Simulation summary

tetragonal Cu4 Y1 Zn2 (101) in I4/mmm (11.6 Å film) was studied in DFT-r2SCAN, where its work function equals 4.59 eV. A Hf atom occupying a Sc lattice site (Hf_Sc) (12-fold site) in tetragonal Au1 Pd2 Sc5 in I4/mcm (1 in 20) was studied in SevenNet-l3i5 (machine-learned potential), where its substitution energy equals 0.40 eV. A neutral Mg-on-Zr antisite (Mg_Zr) (12-fold site) in trigonal Bi2 Mg1 Zr6 in P31m (27-atom cell, from the pure elements) was studied in PET-OMAD-S (machine-learned potential), where its defect formation energy equals 0.08 eV. rhombohedral Bi2 C3 N6 in R3̄c was studied in DFT-HSE06, where its volume equals 18.1 Å³ per atom. Within SG4, hexagonal C1 N2 O2 Y2 in P6₃/mmc is found to have a computed widest gap near the Fermi level of 4.015 eV and a computed gap between filled and empty levels of 4.015 eV. Within DFT-PBEsol, Co substituting for Mn (next to 2 Fe and 6 Mn) in Mn3Fe4 in Fmm2 (16.7% Co) (remark: doubtful) is found to have a density of states within about 0.4 eV of the Fermi level of 1.192 states/eV per atom, a spin polarisation near the Fermi level of 39.44 %, a net spin moment of the cell of 23.64 μB and a largest spin moment on one atom of 2.338 μB. A neutral In-site vacancy (V_In) (site 4 of 6) in trigonal In6 P5 Sb1 in P3m1 (36-atom cell) was studied in DFT-PBEsol (remark: doubtful: the moment doesn't fit the electron count, so bands are partly filled on this k-mesh), where its net spin moment of the cell equals 1.667 μB and its largest spin moment on one atom equals 0.172 μB. MgZn4Se4Te in Cm was studied in PET-OMAD-S (machine-learned potential), where its bulk modulus equals 55 GPa. Within GW (G₀W₀@PBEsol), a Se atom occupying an O lattice site (Se_O) in delafossite LaCuO₂ (1 in 16) is found to have a computed widest gap near the Fermi level of 3.352 eV and a computed gap between filled and empty levels of 3.352 eV. Within DFT-HSE06, a two-dimensional structure of C4 Cu1 N4 Ni1 (remark: doubtful: the run may have ended in a false, metastable or unconverged electronic or spin state) is found to have an electron affinity of 5.87 eV. tetragonal Nb2 Ta1 in I4/mmm was studied in HISS+SOC, where its density of states within about 0.2 eV of the Fermi level equals 1.162 states/eV per atom and its mean Fermi velocity equals 5.390 10⁵ m/s. A sheet of Ta2BSe2 in R-3m (1 layer) was studied in rev-vdW-DF2, where its density of states within about 0.2 eV of the Fermi level equals 0.347 states/eV per atom. rhombohedral Lu2 O6 Sc1 Y1 in R3 was studied in DFT-HSE06, where its lattice constant a equals 5.597 Å and its lattice constant c equals 14.76 Å. Within PBEsol+D3, tetragonal In1 Mg2 Na1 Se4 (100) in I4̄2m (6.2 Å film) (remark: doubtful: it includes the strain energy of another functional's geometry) is found to have a surface energy of 0.76 J/m². rhombohedral ordered Hg₀.₇₅Zn₀.₂₅Te (112̄0) in R3m (11.3 Å film) was studied in DFT-HSE06, where its computed band gap equals 1.27 eV. A W atom occupying a Ca lattice site (W_Ca) in hexagonal Ca1 Cd2 in P6₃/mmc (1 in 12) was studied in r²SCAN+SOC, where its density of states within about 0.4 eV of the Fermi level equals 0.498 states/eV per atom. Within MS1, tetragonal Ni1 Pd3 in I4/mmm is found to have a net moment of 0.49 μB per atom. Within TM, an As atom occupying a Se lattice site (As_Se) in rhombohedral Ba3 F3 Se1 in R3̄ (1 in 4) is found to have a net spin moment of the cell of 1 μB and a largest spin moment on one atom of 0.016 μB. A Ta atom occupying a W lattice site (Ta_W) in hexagonal ordered W₀.₅Mo₀.₅O₂ in P6̄m2 (under +2% of biaxial strain in the (0001) plane, 1 in 4) was studied in rev-vdW-DF2, where its lattice constant a equals 2.881 Å, its lattice constant c equals 9.900 Å, its mean distance from the doped site to its 6 nearest neighbours equals 2.079 Å and its change in volume per atom equals -0.231 %. Within DFT-r2SCAN, a Si atom occupying a C lattice site (Si_C) (next to 6 V) in rhombohedral C7 Nb2 Ta2 V3 in R3̄m (4.76% Si) is found to have a lattice constant a of 3.114 Å, a lattice constant c of 52.56 Å, a mean distance from the doped site to its 6 nearest neighbours of 2.388 Å and a change in volume per atom of 2.491 %. A thin (101̄0)-oriented layer of Ag1 Cl6 Rb2 Rh1 (about 12 Å thick (on the ordered crystal's own axes), with Cs for the outermost Rb) was studied in DFT-PBEsol, where its ionization potential equals 4.68 eV. Within DFT (LDA), tetragonal Ag1 Sc4 Zr1 (110) in P4/mmm (9.0 Å film) (remark: doubtful: it includes the strain energy of another functional's geometry) is found to have a surface energy of 1.29 J/m². Within DFT-r2SCAN, tetragonal La2 Pd9 Zr1 in P4/mmm is found to have a lattice constant a of 4.131 Å and a lattice constant c of 12.44 Å. tetragonal Hg1 Na2 Se2 in I4/mmm was studied in DFT-PBEsol, where its volume equals 29.1 Å³ per atom.